Calculated properties

Within harmonic transition-state theory on RPBE//rev-vdW-DF2, the reaction Ru(dmbd)(CO)3* → Ru(dmbd)(CO)2* + CO* on Ru(0001) precovered with 7.5 NH per nm² (1.59 nm² cell, dmbd: 2,3-dimethylbutadiene) (remark: may be too fast, as any rise to the separated fragments isn't counted; the reactant is unbound in this method, so this means little) is found to have a log10 of the forward rate constant in s⁻¹ (200 °C) of 13.0, a log10 of the forward rate constant in s⁻¹ (300 °C) of 13.1 and a log10 of the forward rate constant in s⁻¹ (400 °C) of 13.1.
dissociation of adsorbed cyclo[C(CHC)CHCHCHCHCH] into cyclo[C(CC)CHCHCHCHCH]* and H* on Mo(111) was studied in harmonic transition-state theory on optB88-vdW//rev-vdW-DF2 (remark: the same calculation in rev-vdW-DF2 missed its lab check on barriers), where its log10 of the forward rate constant in s⁻¹ (200 °C) equals 4.2, its log10 of the forward rate constant in s⁻¹ (300 °C) equals 5.8, its log10 of the forward rate constant in s⁻¹ (400 °C) equals 7.0 and its log10 of the backward rate constant in s⁻¹ (300 °C, per site at unit coverages) equals 3.9.
the reaction CH3N(CH3)CH2CHN(CH3)CH3* → CH3N(CH3)CH2CN(CH3)CH3* + H* on Al/Ni-terminated NiAl(110) was studied in harmonic transition-state theory on RPBE//rev-vdW-DF2, where its log10 of the forward rate constant in s⁻¹ (200 °C) equals 3.3, its log10 of the forward rate constant in s⁻¹ (300 °C) equals 5.0, its log10 of the forward rate constant in s⁻¹ (400 °C) equals 6.3 and its log10 of the backward rate constant in s⁻¹ (300 °C, per site at unit coverages) equals 7.1.
Within harmonic transition-state theory on optB88-vdW//rev-vdW-DF2, the reaction CH3C(O)NC* → CH3CO* + CN* on Cu(111) (remark: the same calculation in rev-vdW-DF2 missed its lab check on barriers) is found to have a log10 of the forward rate constant in s⁻¹ (200 °C) of 1.0, a log10 of the forward rate constant in s⁻¹ (300 °C) of 3.1, a log10 of the forward rate constant in s⁻¹ (400 °C) of 4.5 and a log10 of the backward rate constant in s⁻¹ (300 °C, per site at unit coverages) of 4.5.